Calculated properties

[DFT-PBE] lithium tetrahydridoborate (#137): mean atomic volume = 8.7 Å^3/atom